Calculated properties

According to optB88-vdW, ScAgSi (space group P-6m2) has a volume of 17.6 Å³/atom. According to PET-OMat-S (machine-learned potential), ordered Mg0.5Zn0.5Se (space group P-4m2) (at p = 4 GPa) has a volume of 23.6 Å³/atom.